[learned potential, on a structure that it relaxed and DFT didn't] BaNi2Si2 (space group Cmcm), (110) surface: ML-potential ΔE_ads(CO) on the ML-relaxed, not DFT-relaxed, structure = -1.17 eV